Computed values

With one-shot HSE06 on r²SCAN+rVV10 orbitals and geometries, we obtain for a free-standing (101) film of 8 cation layers cut from polar orthorhombic (Pca21) HfO2 (polar axis c, with 1 × (O replaced by 2 Cl) on each face per 36 Å² cell, faces named by its polarization as cut) (remark: not checked against measurements; the film left that phase as it relaxed, and what it became depends on the search) an excess energy per surface area (mean of both faces, relative to the crystal and free HCl and H2O at 0 K) of 0.558 J/m², an energy relative to the bulk monoclinic (P21/c) phase and free HCl and H2O at 0 K of 230.4 meV per cation and an energy change from the bare film (per O replaced by 2 Cl, taking up HCl and giving off H2O, negative if favorable) of -3.119 eV.